Calculated properties

clean cubic TaN(100) in a distorted geometry, Si atom (bonded to 3 Cl, and to Ta of the surface) of intact adsorbed Si2Cl6, coverage 0.65 per nm² by PBEsol ΔSCF on r²SCAN+rVV10 geometries (remark: not checked against measurements; the thin slab distorts; the surface is metastable, as it has a lower form; partly dissociated, with a bond stretched by over 18%; the slab is probably too thin, so it may be 0.4 eV off) → core-level Si 2p3/2 binding-energy shift (relative to Si bonded to 3 Cl and Si in gaseous Si2Cl6, after adding the adsorbate-free surface's work function) -3.61 eV
cleavage of the Al–N bond by aqueous OH⁻ in the Al(NH2)2(NH3)-NHAl(NH2)2(NH3) cluster model of AlN, 3 further explicit waters, etchant at 1 mol/L, hydrolysis by ωB97M-V/SMD//B3LYP-D4 (remark: this method missed its lab check; a structure keeps a stray imaginary mode; includes the metal's uptake of water; the metal may hold too few waters; forms with a further bridge, which can be much lower, were left out) → electronic energy of the reactant complex relative to the separated reactants -229.0 kJ/mol
slab model of the orthorhombic Pca21 Hf0.5Zr0.5O2 (001) surface (free-standing, 6 cation layers), polar axis c, Hf and Zr in alternate planes, with 4 H2O taken up on each face per 26 Å² cell, faces named by its polarization as cut by HSE06 on r²SCAN+rVV10 geometries (remark: not checked against measurements; the film left that phase as it relaxed, and what it became depends on the search; some molecules are loosely bound and turn easily; sensitive to the arrangement of H) → vacuum level at the polarization's positive face minus that at its negative face -1.54 eV
amorphous In-Ga-Zn-O (In:Ga:Zn = 3:2:1), O atom (of a hydroxyl; neighbours Ga at 1.96 Å (which has 5 O), In at 2.21 Å (5 O), In at 2.46 Å (6 O); H at 0.974 Å; 0.97 Å from the defect) at an O vacancy holding two H (charge +2; as one H on metal and a hydroxyl; the missing O was bonded to 2 In and 2 Ga; nearest metals Ga at 1.7 Å, In at 2.3 Å, In at 2.4 Å, Ga at 2.6 Å and In at 3.5 Å) by LAK ΔSCF on r²SCAN geometries (remark: a learned potential made the glass; without the cell's charged background, about 0.2 eV higher per unit of positive charge) → core-level O 1s binding-energy shift (relative to its element's mean in the defect-free film) 1.66 eV
clean Si(111) 2×2 adatom structure, reaction Si3H8(g) → Si2H5* + SiH3* (dissociative adsorption; Si2H5 goes to the Si adatom and SiH3 to the Si rest atom) at an adatom and the nearest rest atom (bare Si and bare Si), 1.54 nm² cell by rev-vdW-DF2//r²SCAN+rVV10 (remark: not checked against measurements) → adsorption energy before reaction (negative if bound) -0.57 eV, reaction energy (from the separated reactants to the product) -2.04 eV
initially clean Al(111) surface with Cl at a coverage of 1.2 × 10¹⁴ cm⁻², recoil ejection of Cl from the surface, kick along the outward normal to the Cl atom, which has 1 Cl-Al bond to the surface and is outermost, 0.83 nm² cell at 0 K by RPBE on r²SCAN geometries (remark: the same calculation in r2SCAN missed its lab check on differences between elements' cohesive energies) → frozen-atom removal energy (to take neutral Cl far away with every atom frozen) 3.29 eV
pristine Si0.5Ge0.5(100) in the p(2×2) asymmetric-dimer configuration, one impact of a neutral 50 eV Ar atom, incident at 55° from the normal, on a line that passes 1.65 Å from Ge at the top and 1.99 Å from Ge 1.5 Å below the top, slab at 0 K, depths below the host's highest atom, negative above it by r²SCAN molecular dynamics (remark: one trajectory, not a mean) → kinetic energy of the projectile (at 0.8 fs) 50.00 eV, kinetic energy of the projectile (at 5 fs) 49.92 eV, kinetic energy of the projectile (at 9.2 fs) 49.45 eV, kinetic energy of the projectile (at 13.4 fs) 47.96 eV, kinetic energy of the projectile (at 17.8 fs) 45.28 eV, kinetic energy of the projectile (at 22.2 fs) 43.32 eV
gas-phase dissociative electron attachment e⁻ + YCl2(NEt2) → YCl2⁻ + NEt2 by PBE0-D3(BJ)//ωB97X-D3(BJ) (remark: not checked against measurements) → thermochemical threshold energy at 0 K 2.31 eV
hafnium(IV) sulfide (space group P-3m1), cleavage on the (10-10) plane, 1T polytype, cut between atomic planes 1.05 Å apart, with S outermost on both sides by r²SCAN+rVV10 → rigid separation energy (at a rigid opening of 1.05 Å) 1.360 J/m², rigid separation energy (at a rigid opening of 1.4 Å) 1.690 J/m², rigid separation energy (at a rigid opening of 1.9 Å) 1.965 J/m², rigid separation energy (at a rigid opening of 2.6 Å) 2.149 J/m², rigid separation energy (at a rigid opening of 3.6 Å) 2.257 J/m², rigid separation energy (rigidly separated, far apart) 2.345 J/m²
amorphous Ga-Zn oxide (Ga:Zn = 5:1), H atom (neighbours Ga at 1.74 Å (which has 4 O), Ga at 1.78 Å (4 O); nearest O at 2.43 and 2.44 Å) at an O vacancy holding one H (charge +1; as H on metal; the missing O was bonded to 3 Ga; nearest metals Ga at 1.8 Å, Ga at 1.8 Å, Ga at 2.0 Å, Zn at 2.9 Å and Ga at 3.0 Å) by LAK on r²SCAN geometries (remark: such values missed their lab check, which had only other elements; a learned potential made the glass) → quadrupole coupling C_Q of ²H 0.070 MHz, field-gradient asymmetry η 0.04
PbZr0.5Ti0.5O3(001) thin-film capacitor (polar tetragonal P4mm phase) with VN(001) electrodes at zero bias (short circuit), 17 cation planes thick, ending in (Zr,Ti)O2, ordered alloy, rock-salt VN strained to fit the film, abrupt single-domain model by PBEsol with a finer k-mesh on r²SCAN+rVV10 geometries (remark: the same calculation in HSE06 missed its lab check; sensitive to spin; carriers spilled into the film in r2SCAN+rVV10, so barriers and fields reflect a pinned band edge, not the interface) → electron barrier (interface that the polarization points away from) 0.40 eV, electron barrier (interface that the polarization points toward) -0.20 eV, hole barrier (interface that the polarization points away from) 2.00 eV, hole barrier (interface that the polarization points toward) 2.60 eV
aqueous conversion of [Ru(C6H18N4)(H2O)2]³⁺ (octahedral, doublet, ligand bound by 4 amine N) to [Ru(C6H19N4)(OH)(H2O)2]³⁺ (octahedral, doublet, ligand bound by 3 amine N, protonated at amine N), balanced by liquid water; ligand, in any protonation state: triethylenetetramine by PBE0-D3(BJ)/SMD//B3LYP-D4 with no outer waters (remark: not checked against measurements) → standard Gibbs energy change at 25 °C 19.9 kJ/mol
amorphous In-Ga-Zn-O (In:Ga:Zn = 3:1:1), Ga atom (neighbours O at 1.86, 1.96, 1.97 and 2.31 Å; H at 1.55 Å; nearest metal Zn at 2.84 Å; 1.55 Å from the defect) at an O vacancy holding two H (charge 0; as two H on metals; the missing O was bonded to 1 In and 2 Ga; nearest metals Ga at 2.0 Å, Ga at 2.2 Å, In at 2.7 Å, In at 3.4 Å and In at 3.6 Å) by LAK ΔSCF on r²SCAN geometries (remark: not checked against measurements; a learned potential made the glass) → core-level Ga 2p binding-energy shift (relative to its element's mean in the defect-free film) -0.07 eV
Cl interstitial in amorphous In-Ga-Zn-O (In:Ga:Zn = 1:2:1), mean over sites by HSE06 (relaxed in HSE06) (remark: a learned potential made the glass; not checked against measurements; a lower hop is often missed; one hop doesn't show how mobile it is) → lowest single-hop barrier (charge -1, Cl moves to another place) 1.31 eV
F diffusion along the Σ7 (321)[-111] symmetric tilt grain boundary in fcc Rh by RPBE (remark: the same calculation in r2SCAN missed its lab check) → activation energy including any defect formation (along [-111]) 1.22 eV, activation energy including any defect formation (along [1-45]) 1.67 eV, activation energy in the easiest direction minus the bulk's -1.10 eV, activation energy in the easiest direction minus the bulk's, plus the segregation energy -2.39 eV
formation of Sn(SiF2CH3)(CH3)3 from Sn(CH3)4 and SiF2 via gas-phase insertion by r²SCAN-D4//ωB97X-D3(BJ) → reaction enthalpy at 298 K -194.5 kJ/mol
ZnO (P63mc) with P on 2.78% of the Zn sites (1.2×10²¹ cm⁻³), periodic array of neutral dopants, at the undoped r2SCAN lattice, site symmetry m, no spin-orbit coupling by LAK on r²SCAN geometries (remark: not checked against measurements; another form is close in energy, and other methods may prefer it) → Fermi level above the conduction band edge (undoped host with as many electrons in rigid bands) 1.181 eV, density of states at the Fermi level (undoped host with as many electrons in rigid bands) 2e+21 per eV per cm³
zirconium(III) nitride (space group Fm-3m), vacancy-mediated rhodium diffusion, on N's site, paired with a vacancy of N by PBEsol on r²SCAN geometries (remark: not checked against measurements; activation energies built on it missed their lab check) → migration barrier (in all three dimensions) 3.31 eV, top of the highest hop in which the guest moves (above the lowest guest-vacancy pair) 2.25 eV
reaction Ni(Cp)* → Ni* + (Cp)* on Al-terminated Ni2Al3(10-11) by optB88-vdW//rev-vdW-DF2 (remark: this method puts whole depositions too far uphill) → reaction energy (each species adsorbed separately) 0.59 eV
β-PbF2(111) slab, reaction PbCl* + F* + SiCl4(g) → PbCl2* + SiFCl3(g) at a top Pb atom (originally bonded to 7 F), 1.35 nm² cell by ωB97M-V//r²SCAN+rVV10 (remark: not checked against measurements; may include a rearrangement of the surface) → reaction energy of the ligand's uptake -0.83 eV
gaseous SiEt(NMe2)3, name: tris(dimethylamino)(ethyl)silane by G0W0@ωB97X-D3(BJ)//ωB97X-D3(BJ) → binding energy of occupied level 19 (counted from the highest, with levels of like energy grouped) 20.0 eV
antipolar orthorhombic (Pbca) ZrO2 co-doped with 3.12 cat.% Ba and 6.25 cat.% Ta, stress-free, one quasi-random Zr29Ta2BaO64 cell by r2SCAN (remark: not checked against measurements) → shortest edge of the pseudocubic cell 5.060 Å, middle edge of the pseudocubic cell 5.116 Å, longest edge of the pseudocubic cell 5.281 Å
cation-codoped polar orthorhombic Hf0.5Zr0.5O2 containing Al (3.12% of cation sites) and P (3.12% of cation sites), stress-free, one quasi-random Hf15Zr15AlPO64 cell, single domain, axis 1 the long one and 3 along the polarization as counted from fluorite by r2SCAN (remark: not checked against measurements) → piezoelectric constant e33 -1.49 C/m², piezoelectric constant e31 -2.18 C/m², piezoelectric constant e32 -1.65 C/m², piezoelectric constant e15 -0.38 C/m², piezoelectric constant e24 0.48 C/m²
reaction Ir(EtCp)(cod)* → Ir(cod)* + (EtCp)* on Ir(211) precovered with 7.7 NH per nm², 1.82 nm² cell, cod: 1,5-cyclooctadiene by rev-vdW-DF2 (remark: the saddle has no imaginary mode on a rigid slab; DFT didn't follow the whole path) → Ir-C distance in the transition state (breaking bond) 2.51 Å, net Bader charge on the adsorbate in the transition state 0.05 e, zero-point correction to the forward barrier -0.07 eV